Calculated properties

MgHgZn4S6 (P3m1), neutral Mg-on-Zn antisite (site 4 of 4), 36-atom cell, from the pure elements | HSE06 | defect formation energy -1.23 eV
C2GaInNb4 (P-6m2), neutral C vacancy, 32-atom cell, from the pure elements | r2SCAN+SOC | defect formation energy 2.69 eV
Al3Ba2Ge4Mg (P-4m2), neutral Ge vacancy (site 3 of 3), 30-atom cell, from the pure elements | BLYP (remark: doubtful: it includes the strain energy of another functional's geometry) | defect formation energy 1.67 eV
B5H3O11Sr2 (C2), neutral B vacancy (site 3 of 3), 42-atom cell, from the pure elements | HSE06 | defect formation energy 9.18 eV
Nb2CrMn (P4/mmm), neutral Nb vacancy, 32-atom cell, from the pure elements | r2SCAN | defect formation energy 5.11 eV
Au2CoSc3 (P4/mmm), neutral Au-on-Sc antisite defect (14-fold site), 24-atom cell, from the pure elements | PET-OMat-S (machine-learned potential) | defect formation energy 0.91 eV
Ca2Ge4Ir3Pd (P-4m2), neutral Ir vacancy (4-fold site), 30-atom cell, from the pure elements | HSE06 (remark: doubtful: it includes the strain energy of another functional's geometry) | defect formation energy 1.45 eV
Hf3S3Se7Sn2 (P3m1), neutral S vacancy (site 2 of 3), 45-atom cell, from the pure elements | rVV10 (remark: doubtful) | defect formation energy 4.08 eV
CGe10Si5 (P1), neutral Ge vacancy (site 5 of 10), 32-atom cell, from the pure elements | r2SCAN | defect formation energy 2.73 eV
Bi3Ca5O12 (P-62m), neutral O vacancy (3-fold site), 40-atom cell, from the pure elements | MACE-MPA-0 (machine-learned potential) | defect formation energy 2.14 eV
In2MgO6Sn (R3), neutral Sn vacancy, 40-atom cell, from the pure elements | PBEsol | defect formation energy 11.28 eV
Al7AsP6 (Imm2), neutral Al vacancy (site 2 of 4), 28-atom cell, from the pure elements | LDA (remark: doubtful: it includes the strain energy of another functional's geometry) | defect formation energy 5.22 eV